First-principles data

| Compound | Case | Functional | Remark | Result |
|---|---|---|---|---|
| layered hexagonal phase of AlN containing magnesium at 12.5% and titanium at 12.5% of the cation sites, constrained to stay flat | zero external stress, random alloy modelled by one Al36Mg6Ti6N48 SQS | LDA | not checked against measurements | a-axis lattice constant 3.329 Å; unit-cell parameter c 4.137 Å |
| 0.781 at.% Sn-substituted Ge (Fd-3m, impurity density 3.4×10²⁰ cm⁻³) | periodic neutral impurities, r2SCAN lattice of the undoped host, spin-orbit coupling neglected, conduction band minimum taken at the L point | LAK on r²SCAN geometries | not checked against measurements | change in energy on doping of the lowest level arising from the conduction band edge splitting -0.001 eV; spectral weight of the lowest level of the split conduction band edge 89 %; energy of the second-lowest split conduction-band-edge level in the doped crystal relative to the undoped edge 0.076 eV; Bloch spectral weight of the next-to-lowest level of the split CB edge 10 % |